DFT results

- bare bixbyite In2O3(111), surface In atom (bonded to 4 O, and to Cl of the adsorbate; 0.9 Å below the adsorbate-free surface's top heavy atom; one of 2 alike) beside the adsorbed product of the step MoO2Cl2 → MoO2Cl* + Cl*, coverage 0.56 per nm²: r2SCAN ΔSCF on r2SCAN+rVV10 geometries (remark: its lab check passed, but had no case like this; the product may have lower forms) ΔE_B(In 3d5/2) relative to the substrate line 0.49 eV, In 3d5/2 CLS in the initial-state approximation, relative to the substrate peak 0.43 eV, relaxation contribution to the In 3d5/2 chemical shift with respect to the substrate peak 0.06 eV
- am-InGaZnO₄ with a surface OH concentration of 6.9 per nm², surface In atom (bonded to 4 O, and to Cl of the adsorbate; 1.3 Å below the adsorbate-free surface's top heavy atom) beside intact adsorbed TiCl4, surface coverage 0.86 nm⁻²: PBEsol ΔSCF on r2SCAN+rVV10 geometries (remark: its lab check passed, but had no case like this; one small patch, and a learned potential made the glass; the surface is metastable, as it has a lower form; a bond of the surface opens) ΔE_B(In 3d5/2) relative to the substrate line 0.69 eV
- amorphous SiO₂ with 4.1 Si-CH₃ groups/nm², In atom (in C2H6In; bonded to 2 C, and to O of the surface) of reacted InMe3 (split into C2H6In (on O) and CH3 (on Si)), surface coverage 0.69 nm⁻²: r2SCAN ΔSCF on r2SCAN+rVV10 geometries (remark: not checked against measurements; one small patch, and a learned potential made the glass; other products may be lower) ΔBE(In 3d5/2) vs. In bonded to 3 C in InMe3(g) 0.06 eV, initial-state part of the In 3d5/2 shift (relative to In bonded to 3 C in gaseous InMe3) 0.80 eV, final-state (screening) part of the In 3d5/2 shift (relative to In bonded to 3 C in gaseous InMe3) -0.74 eV
- hydroxylated (0001) surface of α-Al₂O₃ with a bridging OH density of 15.3 nm⁻², In atom (bonded to 3 Cl, and to 2 O of the surface) of intact adsorbed InCl3, surface coverage 0.73 nm⁻²: PBEsol ΔSCF on r2SCAN+rVV10 geometries (remark: not checked against measurements) shift in In 3d5/2 core ionisation energy relative to indium attached to 3 Cl in InCl₃ gas -3.96 eV